Task: estimate the GGA-PBEsol result for Ti2LiSb3 (P-4m2).
Answer: room-temperature resistivity 78.3 micro-ohm cm

Task: estimate the r²SCAN result for Al2Ni3Ta (P4/mmm, no. 123).
Answer: room-temperature resistivity 13.3 micro-ohm cm

Task: estimate the GGA-PBEsol result for Zr2Ge (P4/nmm, no. 129).
Answer: room-temperature resistivity 32.1 micro-ohm cm

Q: What does GGA-PBEsol give for Nb4TaCN4 (P3m1, no. 156)?
A: The room-temperature resistivity is 21.4 micro-ohm cm.

Q: What does GGA-PBEsol give for Si4C3Ge (P-43m, no. 215) ((001) plane strained biaxially by +3%, remaining dimensions unchanged) (remark: doubtful)?
A: The room-temperature resistivity is 46.7 micro-ohm cm.

Q: What does r²SCAN give for Zn2Cu2SrBa (P-3m1, no. 164)?
A: The room-temperature resistivity is 19.3 micro-ohm cm.

Task: estimate the r²SCAN result for SnHf2 (I4/mmm, no. 139) (in the unit cell of Ti2Sn).
Answer: room-temperature resistivity 26.9 micro-ohm cm

Q: What does GGA-PBEsol give for GaV4ZnC2 (P-6m2, no. 187)?
A: The room-temperature resistivity is 32.2 micro-ohm cm.

Task: estimate the GGA-PBEsol result for VW3C4 (Cmm2, no. 35).
Answer: room-temperature resistivity 18.1 micro-ohm cm

Q: What does GGA-PBEsol give for VW3NbC5 (P3m1, no. 156)?
A: The room-temperature resistivity is 43.9 micro-ohm cm.

Task: estimate the GGA-PBEsol result for Cu3PtCa2 (R-3m, no. 166).
Answer: room-temperature resistivity 20.9 micro-ohm cm

Q: What does r²SCAN give for TiNbAl4 (F-43m)?
A: The room-temperature resistivity is 22.7 micro-ohm cm.

Task: estimate the GGA-PBEsol result for LaAuZn2Sn (I4mm) (on the lattice of SrAuZn2Sn).
Answer: room-temperature resistivity 32.2 micro-ohm cm

Task: estimate the r²SCAN result for Cu2RuSc3 (P4/mmm, no. 123).
Answer: room-temperature resistivity 14.7 micro-ohm cm

Q: What does GGA-PBEsol give for Zn4Cu2Rh (I4/mmm, no. 139)?
A: The room-temperature resistivity is 16.8 micro-ohm cm.

Q: What does GGA-PBEsol give for PtPdNi2Si2 (P4mm) (+1.6% uniaxial strain along [001])?
A: The room-temperature resistivity is 13.1 micro-ohm cm.

Q: What does r²SCAN give for Ag2W2NbTa3 (Pmm2, no. 25)?
A: The room-temperature resistivity is 36.3 micro-ohm cm.

Task: estimate the GGA-PBEsol result for Zn2NiRh (Fm-3m, no. 225).
Answer: room-temperature resistivity 4.2 micro-ohm cm

Task: estimate the r²SCAN result for CaRuNiGa2 (I-4m2).
Answer: room-temperature resistivity 44.1 micro-ohm cm

Task: estimate the GGA-PBEsol result for Mo2W3NbC3 (P3m1, no. 156).
Answer: room-temperature resistivity 14.5 micro-ohm cm

Task: estimate the GGA-PBEsol result for TaW3 (Immm).
Answer: room-temperature resistivity 3.9 micro-ohm cm

Q: What does r²SCAN give for AgSrBaGe (R3m, no. 160) (remark: doubtful)?
A: The room-temperature resistivity is 87.0 micro-ohm cm.

Q: What does r²SCAN give for VTi3C2As2 (P3m1, no. 156) (in the unit cell of Ti3VC2Sb2)?
A: The room-temperature resistivity is 61.3 micro-ohm cm.

Q: What does r²SCAN give for Ta3CN2 (Amm2, no. 38)?
A: The room-temperature resistivity is 26.1 micro-ohm cm.

Q: What does GGA-PBEsol give for HfTiCAs (P6_3mc, no. 186) (in the unit cell of TiNbCAs)?
A: The room-temperature resistivity is 38.7 micro-ohm cm.

Q: What does r²SCAN give for Rh4SiP (R-3m)?
A: The room-temperature resistivity is 6.4 micro-ohm cm.

Task: estimate the r²SCAN result for Mo3VTa2 (P4/mmm, no. 123) (in the unit cell of Ta2NbMo3).
Answer: room-temperature resistivity 8.1 micro-ohm cm

Task: estimate the r²SCAN result for ZnCu2Au (P4/mmm, no. 123).
Answer: room-temperature resistivity 4.8 micro-ohm cm

Task: estimate the r²SCAN result for CuNiY2 (Amm2, no. 38).
Answer: room-temperature resistivity 24.1 micro-ohm cm

Task: estimate the r²SCAN result for AlPt2Y (P6_3/mmc, no. 194).
Answer: room-temperature resistivity 18.1 micro-ohm cm

Q: What does GGA-PBEsol give for NbTaB4 (Pmma, no. 51) (2/2 SL)?
A: The room-temperature resistivity is 9.6 micro-ohm cm.

Task: estimate the r²SCAN result for Ta2TiB6 (P6/mmm).
Answer: room-temperature resistivity 6.2 micro-ohm cm